{"formula": "La2MoO6", "sg": "P21/c", "case": "neutral antisite Mo on the La sublattice, 36-atom supercell, elemental reference states", "xc": "hybrid DFT (HSE06)", "formation energy [eV]": 6.45}
{"formula": "Pt2GeSi", "sg": "Pmma", "case": "(100)-oriented surface, 4.9 Å thick layer", "xc": "SevenNet-l3i5 (machine-learned potential)", "surface energy [J/m²]": 0.66}
{"formula": "LaYNi2Ge4", "sg": "Amm2", "case": "(110) surface, 7.4 Å film", "xc": "MS-B86bl", "work function [eV]": 3.61}
{"formula": "Mg4IrPdIn2", "sg": "P-6m2", "case": "(11-20) surface, 4.6 Å film", "xc": "DFT (r2SCAN)", "surface energy [J/m²]": 0.90}
{"formula": "TaVMnOs", "sg": "I4/mmm", "xc": "MS-PBEl", "remark": "doubtful: it includes the strain energy of another functional's geometry", "energy of mixing from Ta2MnOs and V2MnOs in the P4/mmm structure [meV/atom]": 33.71}
{"formula": "In3Ga2P4Sb", "sg": "Cm", "case": "(010)-oriented surface, 8.2 Å thick layer", "xc": "hybrid DFT (HSE06)", "calculated smallest direct gap [eV]": 1.844}
{"formula": "Al5GaSe6", "sg": "Cm", "xc": "DFT-LDA", "hole mass (harmonic mean over directions) [m_e]": 0.332, "energy of mixing from GaSe and AlSe in the R-3m structure [meV/atom]": -3.653}
{"formula": "RuIr3", "sg": "R-3m", "case": "(11-20)-oriented surface, 4.0 Å thick layer", "xc": "DFT-LDA", "remark": "doubtful: it includes the strain energy of another functional's geometry", "surface energy [J/m²]": 3.94}
{"formula": "delafossite PdCoO2", "sg": "R-3m", "case": "Ru at the Pd position, substituted fraction x = 1/7", "xc": "DFT (r2SCAN)", "remark": "doubtful: differences from other cells or methods may come from unequal k-meshes, smearings or other settings", "largest spin moment on one atom [μB]": 1.403}
{"formula": "RhPd2In4", "sg": "I4/mmm", "case": "neutral Pd vacancy, 28-atom supercell, elemental reference states", "xc": "hybrid DFT (HSE06)", "remark": "doubtful: it includes the strain energy of another functional's geometry", "formation energy [eV]": 1.23}
{"formula": "TaTi2Mo5", "sg": "P42/mmc", "xc": "rev-vdW-DF2", "remark": "doubtful: it includes the strain energy of another functional's geometry", "formation energy [eV per atom]": -0.11}
{"formula": "C15 NbCo2", "sg": "Fd-3m", "xc": "OFR2", "density of states within about 0.4 eV of the Fermi level [states/eV per atom]": 1.492}
{"formula": "Pb5CdS6", "sg": "P-3m1", "case": "(10-10)-oriented surface, 3.6 Å thick layer", "xc": "hybrid DFT (HSE06)", "mean distance to the nearest neighbour [Å]": 2.614, "distance between the film's outermost nuclei [Å]": 3.963, "shortest distance between two atoms [Å]": 2.520}
{"formula": "Co4MnAlGa2", "sg": "P4/mmm", "xc": "PBEsol+DMFT", "calculated band gap [eV]": 0.00}
{"formula": "Ba2MgAu6Al", "case": "(11-20) film, about 10 Å thick (on the ordered crystal's own axes), with Pt for the outermost Au", "xc": "GAM", "work function [eV]": 3.51}
{"formula": "PtNi2Cu3", "sg": "P3m1", "case": "(11-20)-oriented surface, 3.9 Å thick layer", "xc": "PBEsol+DMFT", "largest lasting moment of a d shell in the paramagnet [μB]": 0.725, "largest instantaneous moment of a d shell [μB]": 1.031, "mass enhancement of the quasiparticles": 2.489}